Computed values

DD-PBE0 on HSE06 geometries predicts that a vanadium interstitial in zinc-blende Si$_{0.5}$Ge$_{0.5}$ (an ordered alloy, charge +1, spin 2, about Td symmetry, nucleus: Ge with 4 Si at 2.40 Å, 6.21 Å from the atom with the most spin, mean of 24 alike) (remark: the ground state is unsure; a mean over unlike nuclei or directions; the isotropic part lacks core polarization) has an a$_{iso}$(⁷³Ge) of -0.75 MHz and a ⁷³Ge axial hyperfine parameter b (defined by A∥ = a + 2b) of -0.05 MHz.
PBEsol on HSE06 geometries predicts that $\mathrm{P_{Ge}}$–$\mathrm{Bi_{Ge}}$ in Ge-I (at the measured lattice, charge +1, spin 1/2, about Cs symmetry, nucleus: Ge with 3 Ge at 2.42 to 2.44 Å and 1 Bi at 2.70 Å, 4.52 Å from the atom with the most spin, mean of 2 alike) (remark: this charge is never the stable one; the isotropic part lacks core polarization) has an a$_{iso}$(⁷³Ge) of -14.9 MHz and a ⁷³Ge axial hyperfine parameter b (defined by A∥ = a + 2b) of -3.07 MHz.
PBEsol on HSE06 geometries gives the point defect $\mathrm{Tc_{Ge}}$ in rutile GeO$_{2}$ (charge 0, spin 3/2, about D2h symmetry, nucleus: Ge with 6 O at 1.86 to 1.92 Å, 2.92 Å from the atom with the most spin, mean of 2 alike) (remark: the isotropic part lacks core polarization) an a$_{iso}$(⁷³Ge) of -13.2 MHz and a ⁷³Ge axial hyperfine parameter b (defined by A∥ = a + 2b) of -0.27 MHz.
r²SCAN on HSE06 geometries predicts that $\mathrm{Ge_{Si}}$–$\mathrm{C_{Si}}$ in beta-Si$_{3}$N$_{4}$ [No. 176] (charge +1, spin 1/2, about C1 symmetry, nucleus: Ge with 4 N at 1.80 to 1.90 Å, part of the defect, 3.34 Å from the atom with the most spin) (remark: the isotropic part lacks core polarization) has an a$_{iso}$(⁷³Ge) of 1.79 MHz and a ⁷³Ge axial hyperfine parameter b (defined by A∥ = a + 2b) of -0.11 MHz.